Calculated properties

We ran HSE06 on r2SCAN geometries on an O atom (bonded to 1 In, 1 Ga and 1 Zn; 2.99 Å from the defect) at an O vacancy holding one H (charge +1; as H on metal; the missing O was bonded to 2 In and 1 Ga; nearest metals Ga at 1.8 Å, In at 2.0 Å, In at 2.4 Å, Zn at 3.2 Å and Zn at 3.3 Å) in amorphous InGaZnO4 (cooled at 3 K/ps) (remark: such values missed their lab check; a learned potential made the glass) and found that its ¹⁷O quadrupolar coupling constant C_Q is 6.11 MHz.